Simulation summary

HfSeS (C2/m, No. 12) | PET-MAD-S 1.6+D3(BJ) (machine-learned potential) | energy of mixing from HfS2 and HfSe2 in the P-3m1 structure: 2.415 meV/atom